DFT results

Q: What does PBEsol+DMFT give for a tetragonal Hf5MnFe4(110) slab (#123) (6.6-Å-thick slab)?
A: The largest long-lived d-shell local moment in the paramagnetic state is 2.890 μ_B and the maximum short-time (τ = 0) d-shell moment is 3.193 μ_B.

Q: What does HSE03+SOC give for a tetragonal Mg2AuSn(110) slab (#123) (6.9-Å-thick slab)?
A: The calculated band gap E_g is 0.00 eV.